First-principles data

Within r2SCAN+rVV10, Zr₂Ni₂AlSb in I4̄2d is found to have a calculated smallest direct gap of 0.701 eV.

Rb₂Sc₂F₄Br₃Cl in I4mm (biaxially strained by -4.5% in the (001) plane, cell otherwise fixed) was studied in DFT (PBEsol), where its calculated smallest direct gap equals 3.684 eV.

Within hybrid DFT (HSE06), GaAl₂BP₄ in R3m (fixed GaAl₂BAs₄ cell) is found to have a calculated smallest direct gap of 1.387 eV.

Within DD-r2SCANH, Bi₂O₂S in P3̄m1 (+2% equibiaxial strain in (0001)) is found to have a calculated smallest direct gap of 2.716 eV.

Within r2SCAN+SOC, Rb₄SiCN₄ in C2/m is found to have a calculated smallest direct gap of 1.480 eV.

Within TASK, In₄GaAl₃P₈ in I4̄m2 is found to have a calculated smallest direct gap of 2.329 eV.

Ga₂SiS in I4̄2d (+2% [100] uniaxial strain) was studied in hybrid DFT (HSE06), where its calculated smallest direct gap equals 2.103 eV, its energy relative to the unstrained cell equals 1.913 meV/atom and its uniaxial stress, positive in tension equals 1.439 GPa.

MgPb2Sn2Se5 in R3m was studied in HISS, where its calculated smallest direct gap equals 0.504 eV.

Within hybrid DFT (HSE06), ordered Cd₀.₅Hg₀.₅Se in Pmn2₁ is found to have a calculated smallest direct gap of 0.636 eV.

Within DFT (PBEsol), CaTiF₆ in Fm3̄m is found to have a calculated smallest direct gap of 4.822 eV.

Within vdW-DF-cx, La₄Te₃SeS₃ in C2 is found to have a calculated smallest direct gap of 1.585 eV.

Within DSH, SrGeAs2O8 in C2/m is found to have a calculated smallest direct gap of 7.228 eV.

Within SG4, LaRhH₆ in R3̄m is found to have a calculated smallest direct gap of 2.031 eV.

Within DFT (PBEsol), Lu₂SSe₂ in Immm is found to have a calculated smallest direct gap of 1.248 eV.

3R-MoS2 in R3m (at 4 GPa) was studied in GFN1-xTB (tight binding) (remark: doubtful: it relaxed to a cell whose proportions differ from the given one's by over 8%), where its calculated smallest direct gap equals 1.547 eV.

Sr₂ZnTe₂F₂ in P4̄m2 (biaxially strained by +3.6% in the (100) plane, cell otherwise fixed) was studied in DD-RSH-CAM, where its calculated smallest direct gap equals 2.777 eV.

In₂AlN₃ in I4̄m2 (biaxially strained by +1.5% in the (001) plane, cell otherwise fixed) was studied in hybrid DFT (HSE06), where its calculated smallest direct gap equals 1.428 eV.

Within r2SCANh, ordered Si₀.₅Ge₀.₅O₂ in P1 (-0.5% equibiaxial strain in (100)) is found to have a calculated smallest direct gap of 6.187 eV.

Within AM05, Li₂Sr₂BrCl₅ in P1 is found to have a calculated smallest direct gap of 5.182 eV.

InGa5PAs5 in Pmm2 was studied in TASK, where its calculated smallest direct gap equals 1.441 eV.

Na4HgP2 in R-3m was studied in GW (G0W0 from r2SCAN), where its calculated smallest direct gap equals 2.227 eV.

Within hybrid DFT (HSE06), ZnO in I4cm (biaxially strained by -4.5% in the (110) plane, cell otherwise fixed) is found to have a calculated smallest direct gap of 2.843 eV. As measured, unstrained ZnO (P63mc) has a band gap of 3.3 eV (298 K).

Within hybrid DFT (HSE06), ordered Cs₀.₅Li₀.₅I in P4/nmm (-1.5% [001] uniaxial strain) is found to have a calculated smallest direct gap of 5.120 eV.

Ca4PCl5 in C2/m (-1% uniaxial strain along [100]) was studied in WC, where its calculated smallest direct gap equals 1.943 eV.